Calculated properties

Q: What does r2SCAN with HSE06 band edges give for nitrogen on the oxygen site (N$_\text{O}$) in BaBi$_{2}$B$_{4}$O$_{10}$ (space group P2$_{1}$/c) (reduced coordinates (0.13, 0.66, 0.4), position 4e) (remark: further charges may be stable)?
A: The transition level above valence band (0/-1) is 1.82 eV and the transition level below conduction band (0/-1) is 2.88 eV.